When fergusonite NbO4Sm(010) surface (5.5 Å film) is calculated with MVS, the largest single-site spin moment (m_max) is 4.884 Bohr magnetons. We ran DFT-PBEsol on As4Mg2SiSn(100) surface [I-4, tetragonal] (9.0 Å film) and found that its valence band maximum below the vacuum level is 4.8 eV.